DFT results

Calculations on the (10-10) surface of α-Ta2C in P-3m1 (10.7 Å film) with DFT-LDA yield a density of states within about 0.2 eV of the Fermi level of 0.646 states/eV per atom.

With PET-OMat-S (machine-learned potential), we obtain for the PdTiSi2 (010) surface in No. 11 (3.5 Å thin film) a surface energy of 1.27 J/m².

With r²SCAN, we obtain for the (0001) surface of TaCo3 in R-3m (16.4 Å film) (remark: doubtful) a work function of 4.88 eV.

Calculations on the Sr4BaO5 (010) surface in No. 71 (5.2 Å thin film) with GGA-PBE (remark: doubtful: it includes the strain energy of another functional's geometry) yield a surface energy of 0.37 J/m².